With LDA, we obtain for the (11-20) surface of Be2Hf in P6/mmm (7.5 Å film) a density of states within about 0.2 eV of the Fermi energy of 1.014 states/eV per atom.
Calculations on a (0 0 1)-oriented tetragonal Mo1 Nb2 surface in I4/mmm (thickness t = 14.6 Å) with r2SCAN yield a density of states within about 0.2 eV of the Fermi energy of 0.914 states/eV per atom.
Calculations on a (10$\bar{1}$0)-oriented trigonal ditantalum carbide surface in P$\bar{3}$1m (thickness t = 10.9 Å) with HSE06 yield a density of states within about 0.2 eV of the Fermi energy of 0.345 states/eV per atom.
Calculations on monoclinic Mn1 Se4 Sn1 in C2/m with rVV10 yield a density of states within about 0.2 eV of the Fermi energy of 0.308 states/eV per atom, a DOS spin polarization near E$_{F}$ of -5.40 %, a G$_{VRH}$ of 16.77 GPa, a polycrystalline Young's modulus (Hill) of 44.02 GPa, a largest local magnetic moment (spin contribution) of 2.928 μB and a Poisson's ratio (Voigt–Reuss–Hill average) of 0.312.
Calculations on Mg3Au4Zn in P4/mmm with rev-vdW-DF2 yield a density of states within about 0.2 eV of the Fermi energy of 0.246 states/eV per atom.
With LDA, we obtain for a (1 1 0)-oriented tetragonal Ga1 In1 La1 Y1 surface in P4mm (thickness t = 13.0 Å) a density of states within about 0.2 eV of the Fermi energy of 0.776 states/eV per atom.
With HSE06, we obtain for a (0 0 1)-oriented monoclinic Cu2 Y3 Zn4 surface in C2/m (thickness t = 7.6 Å) a density of states within about 0.2 eV of the Fermi energy of 0.786 states/eV per atom.
With optPBE-vdW, we obtain for LaCoGe3 in I4mm a density of states within about 0.2 eV of the Fermi energy of 0.385 states/eV per atom.
Calculations on the (010) surface of Au5Ag4In2 in Pbam (9.3 Å film) with HSE06 (remark: doubtful) yield a density of states within about 0.2 eV of the Fermi energy of 0.329 states/eV per atom.
Calculations on a (1 0 0)-oriented orthorhombic Ca1 Cu2 Ga1 Ge1 surface in Imm2 (thickness t = 12.0 Å) with TM yield a density of states within about 0.2 eV of the Fermi energy of 0.358 states/eV per atom.
With PBEsol, we obtain for monoclinic Bi3 Ca2 in C2/m a density of states within about 0.2 eV of the Fermi energy of 0.468 states/eV per atom, a G$_{VRH}$ of 12.64 GPa, a polycrystalline Young's modulus (Hill) of 34.44 GPa, a Poisson's ratio (Voigt–Reuss–Hill average) of 0.362, an aggregate compressional wave velocity V$_{P}$ of 2.793 km s⁻¹ and a transverse acoustic velocity v$_{T}$ in polycrystalline form of 1.299 km s⁻¹.
Calculations on a (1 1 1)-oriented cubic Ga3 Mg1 surface in Pm$\bar{3}$m (thickness t = 11.9 Å) with r2SCAN yield a density of states within about 0.2 eV of the Fermi energy of 0.322 states/eV per atom.
With rev-vdW-DF2, we obtain for the (0001) surface of Rh in R-3m (19.6 Å film) a density of states within about 0.2 eV of the Fermi energy of 1.614 states/eV per atom.
Calculations on a (11$\bar{2}$0)-oriented trigonal Ag1 Au1 Co1 Sn2 surface in P3m1 (thickness t = 8.7 Å) with HSE03 yield a density of states within about 0.2 eV of the Fermi energy of 0.325 states/eV per atom, a DOS spin polarization near E$_{F}$ of 2.04 % and a largest local magnetic moment (spin contribution) of 1.988 μB.
Calculations on a (1 0 0)-oriented tetragonal Ag1 Cu1 O1 Te1 surface in P4/nmm (thickness t = 5.6 Å) with SG4 (remark: doubtful) yield a density of states within about 0.2 eV of the Fermi energy of 0.647 states/eV per atom.
Calculations on a (0 0 1)-oriented monoclinic Au1 Sb1 Sn3 surface in P2$_{1}$/c (thickness t = 12.0 Å) with HISS yield a density of states within about 0.2 eV of the Fermi energy of 0.353 states/eV per atom.
Calculations on a (11$\bar{2}$0)-oriented trigonal Al6 Cu1 Ni1 Pt2 surface in P3m1 (thickness t = 8.3 Å) with PBEsol yield a density of states within about 0.2 eV of the Fermi energy of 0.351 states/eV per atom.
With HSE06, we obtain for a (1 0 0)-oriented tetragonal Rh2 Ti2 Y1 surface in I4/mmm (thickness t = 8.4 Å) a density of states within about 0.2 eV of the Fermi energy of 0.919 states/eV per atom.
With HSE06, we obtain for a slab cut parallel to the (100) plane of Al3 Ti2 Zn1 (film thickness ~8 Å, plane indexed on the ordered lattice, Ga replacing the outermost Al atoms) a density of states within about 0.2 eV of the Fermi energy of 0.377 states/eV per atom.
Calculations on a (1 0 0)-oriented tetragonal Cu1 Nb3 Ru4 surface in I4/mmm (thickness t = 6.6 Å) with PBEsol yield a density of states within about 0.2 eV of the Fermi energy of 1.007 states/eV per atom.
Calculations on a slab cut parallel to the (001) plane of Al5 Ni2 (approximately 10 Å thick, with Ga on the outermost Al sites) with PBEsol yield a density of states within about 0.2 eV of the Fermi energy of 0.408 states/eV per atom.
Calculations on a (0 0 1)-oriented monoclinic Cu2 Pd1 Pt8 surface in C2/m (thickness t = 11.8 Å) with v2-sregTM yield a density of states within about 0.2 eV of the Fermi energy of 1.248 states/eV per atom.
With r2SCAN, we obtain for a (0 0 1)-oriented orthorhombic B3 Ir1 Nb1 surface in Cmcm (thickness t = 4.7 Å) a density of states within about 0.2 eV of the Fermi energy of 0.503 states/eV per atom.
With PBEsol+D4, we obtain for a (1 0 0)-oriented tetragonal Al4 Ca1 surface in I4/mmm (thickness t = 6.4 Å) a density of states within about 0.2 eV of the Fermi energy of 0.519 states/eV per atom.
With HSE06, we obtain for a (1 0 0)-oriented tetragonal Ge1 La1 N1 Ni1 surface in P4/nmm (thickness t = 5.7 Å) a density of states within about 0.2 eV of the Fermi energy of 0.315 states/eV per atom.
Calculations on a (1 0 1)-oriented tetragonal Mg1 Mn2 Rh3 surface in P4/mmm (thickness t = 11.4 Å) with LDA yield a density of states within about 0.2 eV of the Fermi energy of 0.939 states/eV per atom, a DOS spin polarization near E$_{F}$ of 50.86 % and a largest local magnetic moment (spin contribution) of 3.765 μB.
With r2SCAN, we obtain for a (10$\bar{1}$1)-oriented hexagonal Sb6 Ti6 Zr1 surface in P6/mmm (thickness t = 8.6 Å) a density of states within about 0.2 eV of the Fermi energy of 0.804 states/eV per atom.
Calculations on a (0 0 1)-oriented monoclinic Au2 Ca4 Sr1 surface in P2$_{1}$/m (thickness t = 8.1 Å) with r2SCAN yield a density of states within about 0.2 eV of the Fermi energy of 0.654 states/eV per atom.
Calculations on a (0 0 1)-oriented orthorhombic Al1 Cu2 surface in Cmcm (thickness t = 4.2 Å) with r2SCAN yield a density of states within about 0.2 eV of the Fermi energy of 0.457 states/eV per atom.
With MS1, we obtain for the (101) surface of Au5Ag4Ge in P4/mmm (11.4 Å film) a density of states within about 0.2 eV of the Fermi energy of 0.322 states/eV per atom.
Calculations on a (1 0 0)-oriented tetragonal Ag2 La1 Zn2 surface in I4/mmm (thickness t = 6.4 Å) with LDA yield a density of states within about 0.2 eV of the Fermi energy of 0.756 states/eV per atom.
With r2SCAN, we obtain for a slab cut parallel to the (100) plane of Ba1 Pt2 Zn4 (film thickness ~8 Å, plane indexed on the ordered lattice, Cd replacing the outermost Zn atoms) a density of states within about 0.2 eV of the Fermi energy of 0.330 states/eV per atom.